Calculations on orthorhombic ordered Ge0.5Si0.5O2 [Cmmm, no. 65] (+1% biaxial strain parallel to (100)) with rigid-ion Morse (force field) yield a mean atomic volume of 9.0 Å3/atom. With revPBE, we obtain for monoclinic O8 Si3 Ti1 [P2/m, no. 10] a mean atomic volume of 8.8 Å3/atom. Calculations on rhombohedral ordered In0.875Ga0.125As0.125Sb0.875 [R3m, no. 160] with DFT-PBE yield a mean atomic volume of 34.9 Å3/atom. Calculations on monoclinic Cr1 Mo3 O12 [Pm, no. 6] (uniaxially strained by +1% along [010]) with r2SCAN+rVV10 yield a mean atomic volume of 12.1 Å3/atom. Calculations on monoclinic Al1 Bi6 Ga5 [Cm, no. 8] with DFT (r2SCAN) yield a mean atomic volume of 32.3 Å3/atom. Calculations on LaYLu2O6 [Pm] (+1% uniaxial strain along [100]) with revTPSS yield a mean atomic volume of 13.3 Å3/atom. With MACE-MPA-0 (machine-learned potential), we obtain for monoclinic Cu1 In1 O1 [P2/c, no. 13] (remark: doubtful: it relaxed to a cell whose proportions differ from the given one's by over 8%) a mean atomic volume of 18.4 Å3/atom. Calculations on orthorhombic Hf2 Mo1 Si4 Ti1 [Pmmm, no. 47] with PET-OMAD-S (machine-learned potential) yield a mean atomic volume of 15.6 Å3/atom.